At the optPBE-vdW level, Mg2Zn3S4Se (I-4m2) (remark: doubtful: it includes the strain energy of another functional's geometry) shows a formation energy of -1.14 eV per atom.

According to DFT-HSE06, F substituting for S (next to 6 Hf) in HfZrCS (P-6m2) (1 in 8) has a substitution energy of 0.42 eV.

At the DFT (LDA) level, the (100) surface of SrAg2GeSi (I4mm) (6.6 Å film) shows a work function of 4.09 eV.

According to MACE-MPA-0 (machine-learned potential), CaO6Sr5 (C2/m, monoclinic) (remark: without LO-TO splitting) has a highest zone-center phonon frequency of 417 cm⁻¹.

According to DFT-HSE06, the (100) surface of Sn5SSe4 (C2/m) (12.1 Å film) (remark: doubtful: the cells may differ in a second way, such as a distortion that only some of them made, so their differences needn't come from the stated change) has a calculated smallest direct gap of 1.206 eV.

At the DFT-PBEsol level, Ca6GeO2Si (Fm-3m, cubic) shows a bulk modulus of 64 GPa.

According to vdW-DF-C09, a (100)-oriented slab of ordered Ba0.5Sr0.5Au2 (film thickness ca. 7 Å, Miller–Bravais indices {11-20} in the hexagonal parent, Cu substitution at the outermost Au positions) has a calculated band gap of 0.00 eV.

At the DFT-r2SCAN level, CHf3N5Zr3 (P3m1, trigonal) shows a density of states within about 0.4 eV of the Fermi level of 0.275 states/eV per atom.

According to DFT-r2SCAN, the Hg_Ga defect in Ga2ScY2 (P4/mbm, tetragonal) (1 out of 12) has a lattice constant a of 7.513 Å, a lattice constant c of 4.258 Å, a mean distance from the doped site to its nearest neighbour of 2.700 Å and a change in volume per atom of 0.849 %.

According to DFT-HSE06, Ti6Sn2O (P-3m1) has a density of states within about 0.4 eV of the Fermi level of 0.606 states/eV per atom.

At the r2SCAN+SOC level, the Na_Nb defect in NbPt2 (Immm, orthorhombic) (1 out of 9) (remark: doubtful: it includes the strain energy of another functional's geometry) shows a substitution energy of 2.98 eV.

According to BEEF-vdW, the neutral H_i defect in N4YZr3 (Cmmm, orthorhombic) (32-atom supercell, elemental reference states) (remark: doubtful: it includes the strain energy of another functional's geometry) has a formation energy of 1.36 eV.

At the DFT (LDA) level, the (100) surface of InSc2Zr (I-4m2, tetragonal) (6.5 Å thick) (remark: doubtful: it includes the strain energy of another functional's geometry) shows a surface energy of 1.63 J/m².

At the DFT-PBEsol level, the Ag_Ge defect in orthorhombic perovskite GeO3Zn (1 out of 8) shows a net spin moment of the cell of 1 μB and a largest spin moment on one atom of 0.296 μB.

At the DFT-r2SCAN level, the Ag_Pd defect in Pd2SbSn4 (R-3m, rhombohedral) (1 out of 8) shows a substitution energy of 1.30 eV.

According to DFT-HSE06, LaMgSn (P4/nmm, tetragonal) has a density of states within about 0.2 eV of the Fermi level of 0.670 states/eV per atom.

At the DFT-r2SCAN level, the (110) surface of Ag5Al2 (I4/mmm, tetragonal) (10.8 Å thick) shows a surface energy of 1.02 J/m².

According to DFT-r2SCAN, the neutral V_Ru defect in Rh7Ru (Fm-3m, cubic) (supercell of 32 atoms) has a density of states within about 0.4 eV of the Fermi level of 1.200 states/eV per atom.

At the DFT-HSE06 level, the neutral La_Ba defect (site 2 of 2) in Ba3LaO9Sn2 (P-3m1, trigonal) (30-atom supercell, elemental reference states) (remark: doubtful: it includes the strain energy of another functional's geometry) shows a formation energy of -3.37 eV.

According to DFT-PBEsol, the (11-20) surface of CoPtNiSi3 (R3m) (5.6 Å film) has a calculated band gap of 0.00 eV.

At the v2-sregTM level, V6CrGa (Pm-3) shows a density of states within about 0.4 eV of the Fermi level of 1.077 states/eV per atom.

According to DFT-PBEsol, the neutral V_Ni defect in MgNi4P2 (P42/mnm, tetragonal) (supercell of 28 atoms) has a density of states within about 0.4 eV of the Fermi level of 0.545 states/eV per atom.

At the DFT-HSE06 level, MnPRb (P4/nmm, tetragonal) shows a density of states within about 0.4 eV of the Fermi level of 0.424 states/eV per atom and a spin polarisation near the Fermi level of 21.39 %.

At the DFT-r2SCAN level, S2TeZn3 (P3m1, trigonal) shows a volume of 22.4 Å³ per atom.